First-principles data

Within SevenNet-l3i5 (machine-learned potential), the point defect P_N in Hf2ZrCN (R3m) (1 in 7) is found to have a ΔE_sub of 1.7 eV.

The point defect Sn_In (site 1 of 2) in In3Ga2AlP6 (P1) (1 in 9) was studied in r²SCAN+SOC (remark: doubtful: it includes the strain energy of another functional's geometry), where its ΔE_sub equals 1.7 eV.

Within MACE-MPA-0+D3(BJ) (machine-learned potential), Sb substituting for W in WMo3S8 (P-6m2) (1 in 4) is found to have a ΔE_sub of 4.9 eV.

Ga substituting for Si (site 2 of 2) in Si3GeO8 (Cmmm) (1 in 6) was studied in PBE+D3 (remark: doubtful: it includes the strain energy of another functional's geometry), where its ΔE_sub equals 4.1 eV.